Relaxed structures from a DFT study of the etch step *GaCl + HCl(g) → *GaCl-Cl + H (on 1 As), where Cl is shared with Ga (HCl splitting its H-Cl bond; once the site has reacted with 1 HCl) on bare GaAs(110)

They can include metastable forms, forms that only their symmetry keeps from distorting, and reference structures, such as a clean host or a free molecule. Many lattices were held, and may come from another functional. Learned potentials proposed many of the starting structures, and made any amorphous part.

A slab (30 As, 2 Cl, 30 Ga and 2 H atoms), relaxed in r2SCAN+rVV10 with the first 24 atoms held:
64
Lattice="11.9803 0 0 0 11.2952 0 0 0 25" pbc="T T F"
As 1.997 1.584 6
As 5.99 1.583 6.001
As 9.984 1.584 6
As 1.997 7.231 6
As 5.99 7.231 6
As 9.984 7.231 6
Ga 0 0.397 6.671
Ga 3.993 0.396 6.671
Ga 7.987 0.396 6.671
Ga 0 6.044 6.671
Ga 3.993 6.044 6.671
Ga 7.987 6.044 6.671
Ga 1.996 2.787 8.159
Ga 5.99 2.787 8.159
Ga 9.984 2.787 8.159
As 0 4.211 8.239
As 3.993 4.21 8.239
As 7.987 4.21 8.239
Ga 1.997 8.434 8.158
Ga 5.99 8.434 8.159
Ga 9.984 8.434 8.158
As 0 9.858 8.238
As 3.993 9.858 8.238
As 7.987 9.858 8.238
As 1.997 1.42 10.217
As 5.982 1.419 10.217
As 9.982 1.431 10.239
Ga 7.981 5.642 10.242
Ga 11.978 5.642 10.243
Ga 3.988 5.667 10.228
As 1.986 7.091 10.238
As 5.993 7.09 10.239
As 9.979 7.068 10.222
Ga 7.989 11.293 10.236
Ga 11.975 11.291 10.237
Ga 3.989 11.273 10.263
Ga 2.035 2.898 12.173
Ga 5.936 2.893 12.177
As 3.987 4.329 12.249
As 0.003 9.813 12.203
As 7.971 9.816 12.202
Ga 9.975 2.796 12.296
As 7.983 4.226 12.263
As 11.968 4.227 12.263
Ga 9.975 8.4 12.296
As 3.988 9.846 12.252
Ga 2.027 8.37 12.367
Ga 5.95 8.37 12.369
Ga 8.142 0.282 13.805
Ga 11.817 0.283 13.801
Ga 0.016 6.087 13.835
Ga 7.945 6.086 13.836
As 1.989 1.36 14.109
As 5.986 1.357 14.116
Ga 3.981 5.811 14.236
Ga 3.984 11.219 14.258
As 9.98 1.618 14.53
As 1.993 7.243 14.52
As 5.971 7.243 14.522
As 9.972 7.247 14.468
H 1.879 2.243 15.324
H 6.096 2.243 15.33
Cl 3.984 4.272 15.852
Cl 3.981 10.187 16.157

A slab (30 As, 2 Cl, 30 Ga and 2 H atoms), relaxed in r2SCAN+rVV10 with the first 24 atoms held:
64
Lattice="11.9803 0 0 0 11.2952 0 0 0 25" pbc="T T F"
As 1.997 1.584 6
As 5.99 1.583 6.001
As 9.984 1.584 6
As 1.997 7.231 6
As 5.99 7.231 6
As 9.984 7.231 6
Ga 0 0.397 6.671
Ga 3.993 0.396 6.671
Ga 7.987 0.396 6.671
Ga 0 6.044 6.671
Ga 3.993 6.044 6.671
Ga 7.987 6.044 6.671
Ga 1.996 2.787 8.159
Ga 5.99 2.787 8.159
Ga 9.984 2.787 8.159
As 0 4.211 8.239
As 3.993 4.21 8.239
As 7.987 4.21 8.239
Ga 1.997 8.434 8.158
Ga 5.99 8.434 8.159
Ga 9.984 8.434 8.158
As 0 9.858 8.238
As 3.993 9.858 8.238
As 7.987 9.858 8.238
As 1.992 1.425 10.236
As 5.988 1.412 10.198
As 9.989 1.425 10.238
Ga 11.979 5.632 10.248
Ga 3.975 5.666 10.225
Ga 8.004 5.665 10.224
As 1.98 7.09 10.234
As 5.99 7.084 10.242
As 9.998 7.091 10.235
Ga 0 11.28 10.25
Ga 8 11.285 10.248
Ga 3.978 11.282 10.252
Ga 5.987 2.921 12.122
As 0.002 4.186 12.242
As 3.948 4.228 12.214
As 8.027 4.226 12.213
As 3.991 9.866 12.244
As 7.982 9.855 12.238
Ga 1.992 2.735 12.33
Ga 9.989 2.748 12.326
Ga 2.002 8.435 12.314
Ga 5.98 8.426 12.33
Ga 9.982 8.436 12.315
As 0 9.867 12.264
Ga -0.001 6.036 13.796
Ga 3.979 6.049 13.8
Ga 7.995 6.047 13.795
Ga 0.003 0.393 13.867
Ga 8.096 0.19 14.029
As 5.971 1.415 14.022
Ga 3.867 0.117 14.12
As 1.987 1.595 14.518
As 9.993 1.6 14.52
As 1.987 7.232 14.478
As 5.989 7.198 14.48
As 9.988 7.231 14.477
H 6.008 2.298 15.248
Cl 4.38 10.21 16.037
H 6.133 10.211 16.017
Cl 7.567 10.222 16.087

A slab (30 As, 2 Cl, 30 Ga and 2 H atoms), relaxed in r2SCAN+rVV10 with the first 24 atoms held:
64
Lattice="11.9803 0 0 0 11.2952 0 0 0 25" pbc="T T F"
As 1.997 1.584 6
As 5.99 1.583 6.001
As 9.984 1.584 6
As 1.997 7.231 6
As 5.99 7.231 6
As 9.984 7.231 6
Ga 0 0.397 6.671
Ga 3.993 0.396 6.671
Ga 7.987 0.396 6.671
Ga 0 6.044 6.671
Ga 3.993 6.044 6.671
Ga 7.987 6.044 6.671
Ga 1.996 2.787 8.159
Ga 5.99 2.787 8.159
Ga 9.984 2.787 8.159
As 0 4.211 8.239
As 3.993 4.21 8.239
As 7.987 4.21 8.239
Ga 1.997 8.434 8.158
Ga 5.99 8.434 8.159
Ga 9.984 8.434 8.158
As 0 9.858 8.238
As 3.993 9.858 8.238
As 7.987 9.858 8.238
As 1.987 1.423 10.226
As 5.99 1.422 10.22
As 9.992 1.424 10.226
Ga -0.001 5.635 10.24
Ga 3.974 5.659 10.226
Ga 8.006 5.659 10.227
As 1.982 7.089 10.242
As 5.99 7.071 10.22
As 9.998 7.088 10.241
Ga 3.977 11.289 10.249
Ga 8.003 11.289 10.249
Ga 11.979 11.272 10.259
Ga 5.991 2.816 12.249
As 0 4.179 12.212
As 3.965 4.191 12.204
As 8.016 4.192 12.208
Ga 5.991 8.545 12.187
Ga 1.984 2.723 12.321
Ga 9.996 2.721 12.326
Ga 9.975 8.448 12.311
Ga 2.013 8.451 12.31
As 0.002 9.877 12.296
As 3.974 9.912 12.257
As 8.012 9.906 12.255
Ga 0.002 6.001 13.78
Ga 3.781 5.96 13.807
Ga 8.195 5.963 13.808
Ga 0.001 0.437 13.894
As 5.99 1.301 14.15
As 5.988 6.978 14.136
Ga 3.831 0.069 14.241
Ga 8.145 0.063 14.238
As 1.992 1.634 14.502
As 9.986 1.626 14.506
As 1.935 7.262 14.516
As 10.048 7.26 14.52
H 5.998 2.244 15.332
H 5.988 7.942 15.294
Cl 3.967 10.007 15.964
Cl 7.998 10.004 15.965

A slab (30 As, 2 Cl, 30 Ga and 2 H atoms), relaxed in r2SCAN+rVV10 with the first 24 atoms held:
64
Lattice="11.9803 0 0 0 11.2952 0 0 0 25" pbc="T T F"
As 1.997 1.584 6
As 5.99 1.583 6.001
As 9.984 1.584 6
As 1.997 7.231 6
As 5.99 7.231 6
As 9.984 7.231 6
Ga 0 0.397 6.671
Ga 3.993 0.396 6.671
Ga 7.987 0.396 6.671
Ga 0 6.044 6.671
Ga 3.993 6.044 6.671
Ga 7.987 6.044 6.671
Ga 1.996 2.787 8.159
Ga 5.99 2.787 8.159
Ga 9.984 2.787 8.159
As 0 4.211 8.239
As 3.993 4.21 8.239
As 7.987 4.21 8.239
Ga 1.997 8.434 8.158
Ga 5.99 8.434 8.159
Ga 9.984 8.434 8.158
As 0 9.858 8.238
As 3.993 9.858 8.238
As 7.987 9.858 8.238
As 2.006 1.421 10.224
As 5.979 1.412 10.209
As 9.985 1.431 10.236
Ga 3.994 5.649 10.242
Ga 0.018 5.653 10.22
Ga 7.971 5.659 10.224
As 1.999 7.092 10.244
As 9.99 7.067 10.208
Ga 7.989 11.291 10.246
As 5.984 7.098 10.255
Ga 0.005 11.288 10.256
Ga 3.983 11.267 10.257
Ga 5.977 2.791 12.236
As 0.016 4.163 12.167
As 3.985 4.214 12.242
As 7.987 4.183 12.196
Ga 9.969 8.531 12.172
Ga 2.019 2.731 12.313
Ga 9.987 2.743 12.335
Ga 2.015 8.452 12.316
Ga 5.987 8.47 12.334
As 0.016 9.897 12.299
As 3.987 9.896 12.272
As 7.977 9.912 12.254
Ga 0.219 5.91 13.774
Ga 7.762 5.954 13.787
Ga 3.995 6.05 13.818
Ga 0.01 0.468 13.891
As 9.989 6.933 14.098
Ga 3.827 0.068 14.244
Ga 8.184 0.074 14.229
As 6.003 1.282 14.154
As 2.003 1.652 14.496
As 9.999 1.66 14.51
As 2.015 7.261 14.525
As 5.95 7.284 14.548
H 6.004 2.243 15.323
H 9.977 7.882 15.269
Cl 8.197 9.986 15.943
Cl 3.902 10.033 15.988

A slab (30 As, 2 Cl, 30 Ga and 2 H atoms), relaxed in r2SCAN+rVV10 with the first 24 atoms held:
64
Lattice="11.9803 0 0 0 11.2952 0 0 0 25" pbc="T T F"
As 1.997 1.584 6
As 5.99 1.583 6.001
As 9.984 1.584 6
As 1.997 7.231 6
As 5.99 7.231 6
As 9.984 7.231 6
Ga 0 0.397 6.671
Ga 3.993 0.396 6.671
Ga 7.987 0.396 6.671
Ga 0 6.044 6.671
Ga 3.993 6.044 6.671
Ga 7.987 6.044 6.671
Ga 1.996 2.787 8.159
Ga 5.99 2.787 8.159
Ga 9.984 2.787 8.159
As 0 4.211 8.239
As 3.993 4.21 8.239
As 7.987 4.21 8.239
Ga 1.997 8.434 8.158
Ga 5.99 8.434 8.159
Ga 9.984 8.434 8.158
As 0 9.858 8.238
As 3.993 9.858 8.238
As 7.987 9.858 8.238
Ga 8.009 0.002 10.239
As 1.98 1.426 10.227
As 5.985 1.41 10.212
As 10.004 1.424 10.229
Ga 0.006 5.627 10.25
Ga 3.97 5.659 10.226
Ga 8.009 5.666 10.219
As 1.982 7.091 10.246
As 5.989 7.075 10.22
As 10.004 7.087 10.244
Ga 0.006 11.261 10.262
Ga 3.963 11.287 10.253
Ga 5.979 2.844 12.203
As 0.022 4.188 12.245
As 3.937 4.176 12.192
As 8.022 4.177 12.174
Ga 5.945 8.536 12.194
As 8.02 9.853 12.246
Ga 10.023 2.734 12.322
Ga 10.046 8.448 12.314
Ga 1.964 8.459 12.316
As 0.007 9.936 12.301
As 3.947 9.912 12.268
Ga 1.976 2.664 12.365
Ga 8.2 0.364 13.842
Ga 3.745 5.942 13.792
Ga 8.202 5.934 13.778
Ga 0.001 6.02 13.82
As 5.97 1.313 14.119
As 5.979 6.93 14.107
Ga 3.791 0.044 14.276
Ga 0.03 0.165 14.275
As 1.987 1.619 14.536
As 10.047 1.656 14.521
As 1.941 7.283 14.54
As 10.014 7.261 14.527
H 6.107 2.267 15.284
H 5.971 7.874 15.283
Cl 11.909 10.017 15.944
Cl 4.153 10.006 15.984

A slab (30 As, 2 Cl, 30 Ga and 2 H atoms), relaxed in r2SCAN+rVV10 with the first 24 atoms held:
64
Lattice="11.9803 0 0 0 11.2952 0 0 0 25" pbc="T T F"
As 1.997 1.584 6
As 5.99 1.583 6.001
As 9.984 1.584 6
As 1.997 7.231 6
As 5.99 7.231 6
As 9.984 7.231 6
Ga 0 0.397 6.671
Ga 3.993 0.396 6.671
Ga 7.987 0.396 6.671
Ga 0 6.044 6.671
Ga 3.993 6.044 6.671
Ga 7.987 6.044 6.671
Ga 1.996 2.787 8.159
Ga 5.99 2.787 8.159
Ga 9.984 2.787 8.159
As 0 4.211 8.239
As 3.993 4.21 8.239
As 7.987 4.21 8.239
Ga 1.997 8.434 8.158
Ga 5.99 8.434 8.159
Ga 9.984 8.434 8.158
As 0 9.858 8.238
As 3.993 9.858 8.238
As 7.987 9.858 8.238
As 2.029 1.377 10.193
As 5.96 1.378 10.194
As 9.986 1.411 10.232
Ga 0.006 5.672 10.224
Ga 3.993 5.698 10.197
Ga 7.98 5.668 10.225
As 9.982 7.089 10.223
Ga 0.01 11.286 10.243
Ga 7.98 11.288 10.241
As 1.998 7.118 10.258
As 5.99 7.118 10.259
Ga 3.994 11.152 10.357
Ga 2.015 2.87 12.11
Ga 5.987 2.864 12.117
As 8.003 4.235 12.221
As 11.972 4.234 12.218
As 4.001 4.257 12.165
As 0.057 9.783 12.21
As 7.934 9.787 12.211
Ga 9.987 2.796 12.26
Ga 9.983 8.423 12.3
Ga 2.184 8.45 12.375
Ga 5.809 8.451 12.378
As 3.996 10.079 12.534
Ga 8.153 0.235 13.805
Ga 11.817 0.232 13.801
Ga 0.03 6.073 13.807
Ga 7.959 6.074 13.81
Ga 3.995 5.805 14.038
As 1.855 1.58 14.224
As 6.129 1.579 14.236
As 9.987 1.609 14.501
As 2.034 7.186 14.504
As 5.956 7.186 14.507
As 9.986 7.235 14.457
H 1.197 2.664 15.055
H 6.784 2.665 15.068
Ga 3.984 1.689 15.419
Cl 3.986 3.991 15.853
Cl 3.972 0.703 17.321

A slab (30 As, 2 Cl, 30 Ga and 2 H atoms), relaxed in r2SCAN+rVV10 with the first 24 atoms held:
64
Lattice="11.9803 0 0 0 11.2952 0 0 0 25" pbc="T T F"
As 1.997 1.584 6
As 5.99 1.583 6.001
As 9.984 1.584 6
As 1.997 7.231 6
As 5.99 7.231 6
As 9.984 7.231 6
Ga 0 0.397 6.671
Ga 3.993 0.396 6.671
Ga 7.987 0.396 6.671
Ga 0 6.044 6.671
Ga 3.993 6.044 6.671
Ga 7.987 6.044 6.671
Ga 1.996 2.787 8.159
Ga 5.99 2.787 8.159
Ga 9.984 2.787 8.159
As 0 4.211 8.239
As 3.993 4.21 8.239
As 7.987 4.21 8.239
Ga 1.997 8.434 8.158
Ga 5.99 8.434 8.159
Ga 9.984 8.434 8.158
As 0 9.858 8.238
As 3.993 9.858 8.238
As 7.987 9.858 8.238
Ga 3.98 0.004 10.244
As 5.997 1.407 10.213
As 9.993 1.421 10.24
Ga 3.982 5.659 10.226
Ga 8.002 5.663 10.227
Ga 11.965 5.662 10.218
As 1.986 7.088 10.236
As 5.99 7.078 10.234
As 9.989 7.108 10.231
Ga 8.002 11.283 10.237
As 1.99 1.431 10.251
Ga 0.009 11.272 10.26
Ga 5.985 2.879 12.164
As 3.982 4.243 12.194
As 8.009 4.238 12.221
As 11.964 4.237 12.189
As 3.994 9.771 12.169
As 7.973 9.799 12.209
Ga 1.993 2.832 12.289
Ga 9.987 2.791 12.295
Ga 10.015 8.426 12.335
As 0.047 9.847 12.277
Ga 2.005 8.332 12.383
Ga 5.979 8.335 12.37
H 3.969 10.635 13.411
Ga 8.157 0.267 13.799
Ga 0.015 6.02 13.825
Ga 7.987 6.06 13.825
Ga 0.022 0.369 13.877
Ga 4.018 5.752 14.103
As 6.095 1.534 14.234
As 9.998 1.604 14.495
As 2.028 7.143 14.527
As 5.977 7.183 14.521
As 9.998 7.227 14.486
As 1.632 2.015 14.563
H 6.743 2.592 15.099
Ga 3.864 1.702 15.374
Cl 4.181 4.085 15.854
Cl 4.127 0.781 17.304

A slab (30 As, 2 Cl, 30 Ga and 2 H atoms), relaxed in r2SCAN+rVV10 with the first 24 atoms held:
64
Lattice="11.9803 0 0 0 11.2952 0 0 0 25" pbc="T T F"
As 1.997 1.584 6
As 5.99 1.583 6.001
As 9.984 1.584 6
As 1.997 7.231 6
As 5.99 7.231 6
As 9.984 7.231 6
Ga 0 0.397 6.671
Ga 3.993 0.396 6.671
Ga 7.987 0.396 6.671
Ga 0 6.044 6.671
Ga 3.993 6.044 6.671
Ga 7.987 6.044 6.671
Ga 1.996 2.787 8.159
Ga 5.99 2.787 8.159
Ga 9.984 2.787 8.159
As 0 4.211 8.239
As 3.993 4.21 8.239
As 7.987 4.21 8.239
Ga 1.997 8.434 8.158
Ga 5.99 8.434 8.159
Ga 9.984 8.434 8.158
As 0 9.858 8.238
As 3.993 9.858 8.238
As 7.987 9.858 8.238
Ga 0.007 0.002 10.236
Ga 7.983 0.004 10.235
As 2.029 1.395 10.198
As 5.96 1.395 10.199
As 9.986 1.425 10.234
Ga 0.009 5.661 10.231
Ga 3.991 5.681 10.22
Ga 7.975 5.659 10.23
As 9.982 7.074 10.221
As 1.998 7.113 10.257
As 5.987 7.111 10.257
Ga 3.994 11.173 10.331
Ga 2.019 2.853 12.152
Ga 5.976 2.852 12.154
As 7.994 4.225 12.236
As 11.977 4.224 12.234
As 3.996 4.266 12.242
As 0.032 9.804 12.2
As 7.963 9.808 12.201
Ga 9.985 2.792 12.283
Ga 9.985 8.413 12.289
Ga 2.161 8.505 12.332
Ga 5.837 8.506 12.333
As 3.997 10.095 12.494
Ga 8.14 0.267 13.799
Ga 11.833 0.265 13.794
Ga 0.026 6.075 13.801
Ga 7.965 6.075 13.803
Ga 3.996 6.073 13.874
As 1.913 1.491 14.218
As 6.074 1.489 14.222
As 9.987 1.606 14.507
As 9.987 7.238 14.459
As 1.998 7.264 14.494
As 5.995 7.265 14.495
H 1.361 2.557 15.14
H 6.624 2.555 15.146
Ga 3.99 0.955 15.452
Cl 3.986 10.28 16.312
Cl 3.991 2.601 16.896
